Calculated properties

compound; system; method; remark; min. Mo-Mo bond distance [Å]; Mo-Mo bond length (max) [Å]; molybdenum–chlorine bond distance to the adsorbate [Å]
bare Mo(110) slab; "surface Mo atom (bonded to 10 Mo, and to Cl of the adsorbate; level with the adsorbate-free surface's top heavy atom; one of 8 alike) beside reacted MoCl5 (split into ClMo (on Mo) and 4 × Cl (on Mo)), surface coverage 0.89 nm⁻²"; r2SCAN+rVV10; other products may be lower; 2.62; 3.17; 2.47